DFT results

Li₄Sc₅Po₆Te₄ (P3̄m1) (element: Li) was studied in r²SCAN+rVV10, where its mean binding energy of Li in the voids equals 2.28 eV per atom, its mean voltage on filling with Li equals 2.28 V, its swelling on filling with Li equals 1.9 % and its Li atoms taken up per formula unit equals 1.
3-fold VO beside both dopants in (Zr, Sc) co-doped polar HfO₂ with Δμ(O) = −2 eV was studied in VASP (PBEsol, Makov-Payne), where its depth of the first electron equals 1.62 eV, its relaxation energy of the first electron equals 0.931 eV, its optical depth of the first electron equals 2.55 eV, its correlation energy U equals 0.497 eV and its binding energy equals 0.759 eV.
UScSi(0 0 1) (P4/nmm) was studied in DFT-r2SCAN, where its surface energy equals 1.08 J/m2.
Within DFT-r2SCAN, MgNb2B5 (R-3m) is found to have a density of 5.44 g/cm³, an energy above competing phases of 39 meV/atom, a cohesive energy of 6.30 eV/atom and a states at Fermi level of 0.29 per eV per atom.
Within DFT-r2SCAN, HfRuGe (P6̄2m) is found to have a density of 12.04 g/cm³, a cohesive energy of 6.31 eV/atom and a states at Fermi level of 0.357 per eV per atom.
Within r²SCAN+rVV10, Tl₂BeTe₂ (P4̄m2) is found to have a magnetic moment of 0.00 μB/atom.
SnSi₄O(AsO₄)₆ (R3̄) was studied in DFT-r2SCAN, where its volume equals 14.1 Å³/atom.
Within r²SCAN+rVV10, 1T-Lu2CCl2 (P-3m1) is found to have a barrier to sliding of 1.11 meV/Å².
InAlWO₆ (P312) was studied in r²SCAN+rVV10, where its volume equals 10.4 Å³/atom.
Within DFT-PBE, AcOs (Cmcm) is found to have a formation energy of 0.04 eV/atom.
Within VASP (PBE), the Si(111) surface with 2/3 ML of Cl and 1/3 ML of F (remark: counted from the hydrogen-terminated face) is found to have an added surface stress of -0.322 N/m.
Within r²SCAN+D4, ThSiTe (P4/nmm) is found to have a density of 8.01 g/cm³, an energy above competing phases of 69 meV/atom and a states at Fermi level of 0.19 per eV per atom. Experiment gives it a density of 7.97 g/cm³ (tetragonal, powder, directly measured).
Within DFT-r2SCAN, PaCF (R3̄m) is found to have a calculated band gap of 0.80 eV.
CrFeP₂ (Pmn2₁) was studied in DFT-r2SCAN, where its formation energy equals -0.46 eV/atom.
Within DFT-r2SCAN, metaarsenious acid (Iba2) is found to have a volume of 12.6 Å³/atom.
(Me2N)2GeH2 (T = 130 °C) was studied in B3LYP-D3(BJ) energies with OrbMol vibrations in transition-state theory and a hole-coating simulation, where its log10 of the slower surface's coated share equals -7.47.
Within DFT-PBE, ReOs (Pmma) is found to have a formation energy of -0.10 eV/atom.
Within DFT-r2SCAN, a neutral vacancy on the O sublattice (V(O)) in Sr₅La₇Cu₁₂O₃₆ (C2) (O-rich growth conditions) is found to have a formation energy of 0.10 eV.
Within r²SCAN+D4, CuKrBr (P4/nmm) is found to have a magnetic moment of 0.00 μB/atom.
Within DFT-PBEsol, Ga₃InAs₄/GaAs (cation first, ε = +0.7% in GaAs) is found to have a size of the barrier's strain of 1.16 %.
Within effective-mass theory with HSE06 parameters and dopant level, +0.52%-strained GaAs with germanium doping of 2×10¹³ cm⁻³ is found to have a binding energy of 26.6 meV and a rms radius of 3.59 nm.
Pd4PtSnP (P4/nmm) was studied in DFT-r2SCAN, where its magnetic moment equals 0.00 μB/atom.
Within DFT-r2SCAN, the (110) surface of Li2PdPb (F-43m) is found to have a work function of 3.85 eV.
Within DFT-PBEsol, MgMo₂B₂ (P4/mbm) is found to have a formation energy of -0.22 eV/atom.
Within r²SCAN, of the electrons alone, at long wavelengths, scandium orthoaluminate (R3c) is found to have a refractive index of 1.976 and a birefringence of 0.058.
MoS2: monolayer MoS2 with 2 Mo and 1 Pd added, structure 516ae6 was studied in our DFT code (PBEsol), where its energy from the start equals 0.98 eV.
SbO(PO₄) (C2/c) was studied in DFT-r2SCAN, where its density equals 4.43 g/cm³, its energy above competing phases equals -105 meV/atom and its cohesive energy equals 4.82 eV/atom.
SrIr₂Si₂ (I4/mmm) was studied in DFT-r2SCAN, where its formation energy equals -0.96 eV/atom.
BaCdZnO₃ (Imm2) was studied in DFT-HSE06, where its calculated band gap equals 2.27 eV.
Li2LaGaS4 (I-42m) was studied in DFT-HSE06, where its calculated band gap equals 3.14 eV.
Within r²SCAN+rVV10, Li₈HgCd₃Cl₁₆(0 0 1) (Pm) is found to have a semilocal ionisation energy of 8.39 eV and a semilocal electron affinity of 5.95 eV.
H/diamond(111) at a strain of −1.5% was studied in DFT-PBEsol, where its grafting energy equals 0.000 eV per site.